Computed values

melt-quenched amorphous S66Te21In13 by r²SCAN+rVV10 → formation energy -0.118 eV/atom
AuYBa2O6 in Fm-3m, p-type carriers by HSE06 + spin-orbit coupling → highest power factor over relaxation time (300 K) 16 ×10¹⁰ W/(m K² s), highest power factor over relaxation time (600 K) 30 ×10¹⁰ W/(m K² s), highest power factor over relaxation time (900 K) 37 ×10¹⁰ W/(m K² s)
Eu3SbO6 in R-3 by HSE06 → calculated band gap 0.14 eV
RhNi14Ge in Amm2 by r²SCAN + spin-orbit coupling → orbital moments (spins along b, Rh) 0.030 μB, orbital moments (spins along c, Rh) 0.020 μB